DFT results

We ran rev-vdW-DF2 on CH3NCH2 on the θ-CuAl2(101) surface terminated by Al and Cu (remark: this method missed its lab check on binding energies) and found that its adsorption Gibbs free energy ΔG_ads(T, p) at T = 200 °C and p = 10 Pa, harmonic approximation is -0.21 eV, its adsorption Gibbs free energy ΔG_ads(T, p) at T = 300 °C and p = 10 Pa, harmonic approximation is 0.07 eV and its adsorption Gibbs free energy ΔG_ads(T, p) at T = 400 °C and p = 10 Pa, harmonic approximation is 0.35 eV. When AlCpI2 adsorbed on Al-terminated D023-ZrAl3(110) is calculated with r2SCAN+rVV10//rev-vdW-DF2 (remark: the same calculation in rev-vdW-DF2 missed its lab check on binding energies; some starts fell apart, so it may be short-lived), the adsorption Gibbs free energy ΔG_ads(T, p) at T = 200 °C and p = 10 Pa, harmonic approximation is -1.05 eV, the adsorption Gibbs free energy ΔG_ads(T, p) at T = 300 °C and p = 10 Pa, harmonic approximation is -0.77 eV and the adsorption Gibbs free energy ΔG_ads(T, p) at T = 400 °C and p = 10 Pa, harmonic approximation is -0.49 eV.